Simulation summary

1. GaAs, Ti atom occupying a Ga lattice site, charge -1, 2 unpaired electrons, no free-carrier scattering, 1e20 defects/cm³: PBEsol (partly with r2SCAN force constants) + T-matrix and Boltzmann transport (remark: the same calculation in r2SCAN missed its lab check on dopants that give free carriers; the defect's scattering is probably a little low; leaves out scattering by the defect's spin or reorientation; from a small supercell, whose images affect the defect strongly; the force constants are rough; sensitive to a small gap between the defect's levels) relative lowering of the 300 K lattice thermal conductivity 38 %, excess thermal resistivity at room temperature 17 m K/kW
2. Si–Sn bond oxidation in SiH3-SnH3 (SiGeSn cluster model) by aqueous H2O2, 3 further explicit waters, etchant at 1 mol/L, an alternative to the lowest path found, one-step oxidation: DLPNO-CCSD(T)/CBS//B3LYP-D4 plus ωB97M-V/SMD solvation (remark: this method missed its lab check) free energy of activation ΔG_act (25 °C, max. rise from reactants or any prior minimum) 132.7 kJ/mol
3. the gas-phase protolysis SiHF(CH3)2 + HF → SiHF2CH3 + CH4: ωB97X-D3(BJ) new Si–F bond length in the first product 1.60 angstrom, Mayer bond order (MBO) of the newly formed Si–F bond in the first product 1.11, q_Si (Hirshfeld, product 1) 0.52 e, H-C distance (new bond, second product) 1.10 angstrom, Mayer's bond order for the new hydrogen-carbon bond in the second-listed product 1.00
4. β-Si3N4 (0001) surface without adsorbates, surface Si atom (bonded to 3 N, and to Cl of the adsorbate; 0.2 Å below the adsorbate-free surface's top heavy atom) beside reacted SiHCl3 (split into Cl2HSi (on N and Si) and Cl (on Si)), coverage 0.67 per nm²: PBEsol ΔSCF on r2SCAN+rVV10 geometries (remark: its lab check passed, but had no case like this; the surface is metastable, as it has a lower form; other products may be lower) Si 2p3/2 BE (vs. E_vac of the adsorbate-free surface, one-point calibration to experiment) 107.80 eV, Si 2p3/2 chemical shift referenced to the substrate's own Si 2p3/2 line 1.07 eV
5. hydroxylated m-HfO2(-111) with terminal and bridging OH coverages of 2.3 and 2.3 nm⁻², surface O atom (bonded to 3 Hf, and to S of the adsorbate; 0.7 Å below the adsorbate-free surface's top heavy atom) beside intact adsorbed SOCl2, coverage 0.76 per nm²: HSE06 ΔSCF on r2SCAN+rVV10 geometries (remark: its lab check passed, but had no case like this; partly dissociated, with a bond stretched by over 18%; at best metastable, as a reacted form is lower) O 1s BE (vs. E_vac of the adsorbate-free surface, one-point calibration to experiment) 537.12 eV, O 1s chemical shift referenced to the substrate's own O 1s line 1.93 eV
6. alpha-Al2O3 [R-3c], Y–vacancy defect pair (Y_{Al}–v_{O}), net spin 1 μB at charge -1 and 0 μB at charge -2: HISS (remark: the spin is unsure) ΔQ (-1/-2) 1.69 amu^½ Å, maximum atomic displacement between charge states -1 and -2 0.20 angstrom
7. amorphous In-Ga-Zn oxide (In:Ga:Zn = 1:4:1), O atom (of a hydroxyl; neighbours Ga at 1.87 Å (which has 4 O), In at 2.24 Å (6 O), Zn at 2.49 Å (4 O); H at 0.973 Å; 0.97 Å from the defect) at interstitial H (charge +1; as a hydroxyl; nearest metals Ga at 2.3 Å, Ga at 2.6 Å, In at 2.7 Å, Zn at 3.0 Å and Ga at 3.2 Å): r2SCAN with half a core hole (remark: such values missed their lab check; a learned potential made the glass) shift in the O K-edge absorption threshold with respect to the same atom without the defect 2.39 eV, shift in the center of gravity of the O K-edge absorption relative to the same atom without the defect 1.43 eV
8. Re at the coincidence interface of Cu(111) with bcc Ta(110), most stable site, one solute atom per 0.78 nm², matched at 14:10 surface cells, rotated by 10.2°, Ta strained by 3.1% and -2.7%: r2SCAN (remark: an idealized interface, with no sites tried inside the Ta) minimum Re-Ta distance from the solute 2.54 angstrom, minimum Re-Cu distance from the solute 2.56 angstrom, QTAIM charge of the Re solute -0.58 e, Voronoi volume of the Re solute 13.6 Å3